crystal  system  method  remark  E_seg at the most stable site vs. the same site type in bulk TiSi2 (negative if bound) [eV]
Ni-for-Si substitution at the (011) twin boundary of C54-TiSi2  0.88 solute atoms per nm², with a the shortest axis and c the longest  r2SCAN meta-GGA  not checked against measurements  -0.55